DFT results

formula	symmetry	system	theory	bulk modulus B [GPa]
Al2SbAs	Cmmm	1 + 1 superlattice	PET-OMAD-S (machine-learned potential)	53
Zr2Mn2Zn6CuHg	R3m, #160	periodic 1/1 multilayer	SevenNet-l3i5 (machine-learned potential)	91